Al-terminated CsCl-type RuAl(100) roughened by 0.5 monolayer of its own atoms on random lattice sites, mean of 2 samples, 142 Å² surface cell
functional: r2SCAN + Boltzmann transport
remark: this method missed its lab check on pure metals; a wider cell would probably scatter more
non-specularity 1 − p of electron scattering (0 if specular): 0.460
resistivity size-effect coefficient per surface, Δρ × t, thick-film limit: 3.84 μΩ cm nm

bcc Mo(110) roughened by 0.25 monolayer of its own atoms on random lattice sites, mean of 2 samples, 112 Å² surface cell
functional: LAK + Boltzmann transport
remark: the same calculation in r2SCAN missed its lab check
non-specularity 1 − p of electron scattering (0 if specular): 0.720
surface-scattering contribution to the resistivity–thickness product per surface, thick-film limit, averaged over current directions: 7.84 μΩ cm nm
resistivity size-effect coefficient per surface, Δρ × t, thick-film limit, transport along [001]: 9.48 μΩ cm nm
resistivity size-effect coefficient per surface, Δρ × t, thick-film limit, transport along [1-10]: 6.20 μΩ cm nm

Si-terminated fluorite CoSi2(111) roughened by 0.75 monolayer of its own atoms on random lattice sites, mean of 2 samples, cut with its top layer 0.77 Å above the next (Co) layer, 147 Å² surface cell
functional: PBEsol + Boltzmann transport
remark: the same calculation in r2SCAN missed its lab check on pure metals
non-specularity 1 − p of electron scattering (0 if specular): 0.791
resistivity size-effect coefficient per surface, Δρ × t, thick-film limit: 14.69 μΩ cm nm

Si-terminated fluorite NiSi2(111) under a thin melt-quenched Ta layer, layer of 26 atoms per nm², mean of 2 samples, cut with its top layer 0.78 Å above the next (Ni) layer, 151 Å² surface cell
functional: PBEsol + Boltzmann transport
remark: the same calculation in r2SCAN missed its lab check on pure metals; a learned potential made the layer; so thin a layer can crystallize, which makes the result depend on the cell
non-specularity 1 − p of electron scattering (0 if specular): 0.776
resistivity size-effect coefficient per surface, Δρ × t, thick-film limit: 21.98 μΩ cm nm

CsCl-type RhAl(110) with a thin melt-quenched Ru overlayer, layer of 32 atoms per nm², mean of 2 samples, 100 Å² surface cell
functional: PBEsol + Boltzmann transport
remark: the same calculation in r2SCAN missed its lab check on pure metals; a learned potential made the layer; so thin a layer can crystallize, which makes the result depend on the cell; a wider cell would probably scatter more
non-specularity 1 − p of electron scattering (0 if specular): 0.314
surface-scattering contribution to the resistivity–thickness product per surface, thick-film limit, averaged over current directions: 8.71 μΩ cm nm
resistivity size-effect coefficient per surface, Δρ × t, thick-film limit, transport along [001]: 7.52 μΩ cm nm
resistivity size-effect coefficient per surface, Δρ × t, thick-film limit, transport along [1-10]: 9.80 μΩ cm nm

bare, step-free MnP-type IrSi(100) surface with Si as the terminating layer, cut with its top layer 1.00 Å above the next (Ir) layer, primitive surface cell
functional: LAK + Boltzmann transport
remark: the same calculation in r2SCAN missed its lab check on pure metals
non-specularity 1 − p of electron scattering (0 if specular): 0.318
surface-scattering contribution to the resistivity–thickness product per surface, thick-film limit, averaged over current directions: 6.98 μΩ cm nm
resistivity size-effect coefficient per surface, Δρ × t, thick-film limit, transport along [010]: 0.36 μΩ cm nm
resistivity size-effect coefficient per surface, Δρ × t, thick-film limit, transport along [001]: 13.54 μΩ cm nm
complement of the specularity parameter, 1 - p, before structural relaxation (0 for specular scattering): 0.122
thickness-normalized surface resistivity contribution, Δρ·t per surface, thick film, hypothetical perfectly diffuse surface: 21.93 μΩ cm nm

hcp ruthenium (10-10) surface with 16.3 oxygen atoms per square nanometer, deposited at random sites and annealed, mean of 2 samples, cut with its top layer 0.78 Å above the next, 92 Å² surface cell
functional: r2SCAN + Boltzmann transport
remark: this method missed its lab check
non-specularity 1 − p of electron scattering (0 if specular): 0.775
surface-scattering contribution to the resistivity–thickness product per surface, thick-film limit, averaged over current directions: 5.24 μΩ cm nm
resistivity size-effect coefficient per surface, Δρ × t, thick-film limit, transport along [1-210]: 7.06 μΩ cm nm
resistivity size-effect coefficient per surface, Δρ × t, thick-film limit, transport along [0001]: 3.44 μΩ cm nm

Pmmn Cu3Al(100) with 7.6 O atoms per nm², deposited at random and annealed, mean of 2 samples, 92 Å² surface cell, with the a axis shorter than b
functional: r2SCAN + Boltzmann transport
remark: this method missed its lab check on pure metals
non-specularity 1 − p of electron scattering (0 if specular): 0.698
surface-scattering contribution to the resistivity–thickness product per surface, thick-film limit, averaged over current directions: 11.67 μΩ cm nm
resistivity size-effect coefficient per surface, Δρ × t, thick-film limit, transport along [001]: 11.54 μΩ cm nm
resistivity size-effect coefficient per surface, Δρ × t, thick-film limit, transport along [010]: 11.80 μΩ cm nm